Simulation summary

| Formula | Symmetry | Functional | Remark | Result |
|---|---|---|---|---|
| monoclinic Na2Rh3Se6 (sodium rhodium selenide) | No. 12 | r²SCAN | - | relative contribution of selenium p orbitals to the density of states at the Fermi energy 68 % |
| Rb2CrCl4 | Cmce | GGA-PBE | - | calculated electronic band gap 0.6 eV |
| Rb3SrLa3Se7 | R3m | r2SCAN+rVV10 | the crystal is unstable | reaction energy for release of solid selenium 3.66 eV per Se atom |
| hexagonal Sc-Mg-Ag compound ScMgAg | No. 189 | r²SCAN | - | formation energy per atom -0.2 eV atom⁻¹ |